First-principles data

crystal; space group; system; theory; mean EB(O 1s) with the core hole included [eV]; site-to-site spread in O 1s binding energy (max − min) [eV]
SnGe3O8; P3221; element: O; r2SCAN, with a core hole; 528.56; 0.32